DFT results

[PBEsol on HSE06 geometries] monoclinic zirconia, Nb_Zr-C_O pair, charge 0, spin 1/2, on the O site with 4 Zr at a mean 2.21 Å, about C1 symmetry, nucleus: O with 1 Nb at 2.03 Å and 2 Zr at 2.10 to 2.16 Å, 2.74 Å from the atom with the most spin (remark: this charge is never the stable one): ¹⁷O hyperfine coupling (Axx + Ayy + Azz)/3 = -5.66 MHz, anisotropic ¹⁷O hyperfine coupling constant b (A∥ = a + 2b) = -3.09 MHz, ¹⁷O NQCC = -1.36 MHz, site spin magnetisation (Voronoi-cell integration) = 0.019 electrons
[r2SCAN on HSE06 geometries] monoclinic HfO2 [P21/c], Lu on Hf's site next to Ti on Hf's site, charge +2, spin 3/2, about C1 symmetry, nucleus: O with 2 Hf at 2.17 to 2.19 Å, 1 Ti at 2.21 Å and 2 O at 2.47 to 2.48 Å, 2.47 Å from the atom with the most spin (remark: in a test radical the isotropic part was over 25% off the all-electron value): ¹⁷O hyperfine coupling (Axx + Ayy + Azz)/3 = -27.4 MHz, anisotropic ¹⁷O hyperfine coupling constant b (A∥ = a + 2b) = -34.4 MHz